Computed values

When the (110) surface of Ti3Ru2Pt in P4/mmm (6.6 Å film) is calculated with r2SCAN+SOC, the WF is 4.5 eV.

We ran HSE on the (001) surface of tetragonal BaAg4Sb2 in P4_2/mnm (t_film = 11.2 Å) and found that its WF is 4.1 eV.

When a (110) film of TiNb (about 14 Å thick, with Zn for the outermost Nb) is calculated with GGA-PBEsol, the WF is 3.7 eV.

When the (11-20) surface of Au2Sn3 in R-3c (10.9 Å film) is calculated with AM05, the WF is 4.1 eV.

We ran GGA-PBEsol on the (010) surface of orthorhombic RuB in Immm (t_film = 4.9 Å) and found that its WF is 5.6 eV.

We ran HSE on the (110) surface of tetragonal Ir3Ni in P4/mmm (t_film = 7.6 Å) and found that its WF is 5.5 eV.

We ran HISS on the (11-20) surface of Ti2TaCu6 in P6/mmm (10.9 Å film) and found that its WF is 4.9 eV.

We ran optB88-vdW on a (10-10) film of Mg5Cu (about 9 Å thick ({11-20} on the underlying hexagonal axes)) and found that its WF is 2.9 eV.

We ran GGA-PBEsol on a (001)-oriented slab of ErTiGe (approximately 8 Å thick, with Gd on the outermost Er sites) and found that its WF is 2.6 eV.

When the (100) surface of orthorhombic TaPd3 in Pmmn (t_film = 9.1 Å) is calculated with r²SCAN, the WF is 4.8 eV.

When the (010) surface of monoclinic NbWPd2Si2 in P2_1/m (t_film = 5.5 Å) is calculated with TM, the WF is 4.6 eV.

When the (100) surface of tetragonal ScRh2Si in I4/mmm (t_film = 8.2 Å) is calculated with mBEEF, the WF is 4.0 eV.